Simulation summary

Formula; Case; Method; Wiberg bond order from Pt to the ligand's carboxyl O; Wiberg bond order from Pt to the ligand's amine N
aqueous [Pt(C2H4NO2)2] complex; "square planar, singlet, ligand bound by 2 amine N and 2 carboxyl O; ligand, in any protonation state: glycinate"; ωB97M-V/SMD//B3LYP-D4 with no outer waters; 0.36; 0.45